Calculations on Al8N2P4SbAs (No. 38) (-2.25% uniaxial strain parallel to [001]) with DFT-HSE06 yield a calculated electronic band gap of 0.00 eV.
Calculations on ordered Hf0.25Ti0.75O2 (No. 89) with DD-PBE0+SOC yield a calculated electronic band gap of 3.65 eV.
Calculations on Cs4CdAs2 (No. 166) with DFT (LDA) yield a calculated electronic band gap of 0.54 eV.
With DFT-HSE06, we obtain for ReO3-type scandium fluoride (-3% uniaxial strain parallel to [110]) a calculated electronic band gap of 8.78 eV.
With HISS, we obtain for C12H7NO3 (No. 2) a calculated electronic band gap of 3.25 eV.
With LC-ωPBE, we obtain for zinc hexafluorotitanate (No. 225) (at 8 GPa) a calculated electronic band gap of 12.16 eV.
Calculations on ordered CaHf0.5Ti0.5O3 (No. 124) with GW (G0W0@r²SCAN) yield a calculated electronic band gap of 4.83 eV.
Calculations on CrTi2NbN4 (No. 8) (uud state) with DFT-HSE06 yield a calculated electronic band gap of 0.00 eV.
With DFT-r2SCAN, we obtain for Au6CdPb (No. 25) a calculated electronic band gap of 0.00 eV.
With DFT-r2SCAN, we obtain for TaW3Pt2 (No. 65) a calculated electronic band gap of 0.00 eV.
Calculations on Ga3NSb2 (No. 156) with DFT-HSE06 yield a calculated electronic band gap of 0.00 eV.
Calculations on VFe5Al2 (No. 166) with HISS yield a calculated electronic band gap of 0.00 eV.
Calculations on Ta2Ag2C (R-3m) with WC yield a calculated electronic band gap of 0.00 eV.
With HISS, we obtain for MoNbSe2Te2 (No. 156) a calculated electronic band gap of 0.00 eV.
Calculations on MnCo2Al2Ga2 (No. 22) with DFT (LDA) yield a calculated electronic band gap of 0.00 eV.
With DFT-HSE06, we obtain for Ag3InAl2Se6 (I-4) (at 4 GPa) a calculated electronic band gap of 1.95 eV.